crystal; case; theory; remark; result
amorphous In-Ga-Zn-O (In:Ga:Zn = 4:2:3); Zn atom (bonded to 5 O at 1.99 to 2.37 Å), sample 2, generated by quenching, no defect introduced; HSE06 on r²SCAN geometries; "such values missed their lab check; a learned potential made the glass"; zinc-67 quadrupolar coupling C_Q -13.4 MHz
Co_Pd in a penta-PdSe2 single layer without substrate; -; HSE06 hybrid DFT; -; "thermodynamically stable charge state with the Fermi level at mid-gap 0.00 e; sole stable charge state 0.00 e"
methylated amorphous SiO2 with 2.8 Si-CH3/nm² and 1.4 OH/nm² (model of SiOCH); reaction O-H* + Ru(cymene)(chd) → O-Ru(cymene)(chd·H)* (Ru(cymene)(chd) = (1,3-cyclohexadiene)(p-cymene)ruthenium), 1.45 nm² surface unit cell, gas-phase pressure of 10 Pa; transition-state theory on r²SCAN+rVV10; "this method missed its lab check on sticking probabilities; a lower path may exist; one patch of a glass that a learned potential made; the slab may have a lower form"; "Arrhenius activation energy referenced to the adsorbed state at 250 °C 0.92 eV; log10(A / s⁻¹) for the reaction from the adsorbed state at 250 °C 12.0; log10 of the rate constant from the adsorbed state in s⁻¹ at 250 °C 3.1; log10(k_−1/s⁻¹) for the reverse step at 250 °C 6.8; log10 of the gross forward rate per site in s⁻¹ at 250 °C, not corrected for the reverse reaction -4.1"
GaN(0001), with NH2 on three in four of the top Ga atoms and NH3 on the rest, after replacing 8.6 NH2 per nm² by F; reaction NH2(surface) + HF(g) → F(surface) + NH3(g), 1.05 nm² cell; HSE06//r²SCAN+rVV10; "not checked against measurements; the polar slab has an unscreened field"; "average ΔE of reaction over the coverage range from zero to the present coverage -0.90 eV; mean reaction energy between 5.7 nm⁻² and this coverage -0.55 eV"